formula  symmetry  case  lab value  theory  remark  calculated band gap [eV]
sodium titanium selenide (NaTiSe4)  P2_1/c  +2% isotropic strain within the (010) plane  -  HSE06  -  1.84
Ba3ZnO4  Amm2  -  -  DD-r2SCANH  -  3.73
In5H9  I4mm  -  -  HSE06+D3(BJ)  -  0.00
Mo-Rh-Co compound Mo2RhCo  P4/mmm  -  -  HSE06  -  0.00
lithium nickel bromide (Li2NiBr5)  Cm  +1.6% isotropic strain within the (010) plane  -  HSE12  -  1.08
Sr-Sc-Ir-Ga compound SrScIr2Ga2  P-3m1  -  -  HSE06  -  0.00
Mn-Co-Pd-Ni compound MnCoPd2Ni2  P2/m  -1.5% [010] uniaxial strain  -  HSE06  doubtful: the cell isn't fully relaxed  0.00
CsTlVF2Br4  I-4m2  -  -  TM  -  1.15
cobalt iridium germanide (CoIr3Ge2)  P-6m2  -  -  v2-sregTM  -  0.00
Al8PAs4Sb3  R3m  -  -  HSE06  -  1.11
Hg2SeTe  P3m1  -  -  r2SCAN50  -  1.54
CuSnBi  R-3m  on the lattice of NiSnBi  -  HSE06+D3(BJ)  -  0.00
CS2  Pnma  -  -  HSE06+D3  -  4.16
zirconium aluminum nitride (Zr7AlN2)  Fm-3m  -  -  HSE06  -  0.00
hafnium indium carbide (Hf2In2C)  R-3m  biaxially strained by +3% in the (0001) plane, cell otherwise fixed  -  PBEsol  -  0.00
zirconium platinum nickel silicide (Zr2PtNi3Si4)  P-4m2  -  -  r2SCAN  -  0.00
Sc2As2Se3Te3  Pm  at 4 GPa  -  HSEsol  -  0.39
RaAgSF  P4/nmm  +3% uniaxial strain along [001]  -  HSE06  -  2.23
2H-InAgO2  P63/mmc  -  InAgO2 (α, delafossite, R-3m): band gap = 1.9 eV  Hartree-Fock  -  9.56
lithium yttrium ruthenium oxide (LiY2RuO6)  C2/m  at 20 GPa  -  PBEsol  -  0.00
In6N4PAs  P3m1  at 4 GPa  -  r2SCAN  -  0.00
Mn5Fe  Cm  -  -  HSEsol  -  0.00
palladium lead antimonide (Pd6PbSb)  Cm  -  -  r2SCAN  -  0.00
Bi-I  -  +1% isotropic strain within the (10-10) plane  unstrained Bi (R-3m): smallest direct gap = 0.01 eV (0 K, L-point gap of a semimetal, indirect band overlap)  HSE06  -  0.00